Calculated properties

Task: estimate the r2SCAN-L result for ordered Ga0.25Al0.75N (space group No. 215) ((111) in-plane biaxial strain of +1.5%).
Answer: volume 10.9 Å³/atom

Q: What does DFT-HSE06 give for Sc3SiC (space group No. 221)?
A: The volume is 17.2 Å³/atom.

Task: estimate the DFT-r2SCAN result for PdCuS2 (space group No. 53).
Answer: volume 18.4 Å³/atom

Task: estimate the MACE-MPA-0 (machine-learned potential) result for Cs4GaI5 (space group No. 79).
Answer: volume 56.2 Å³/atom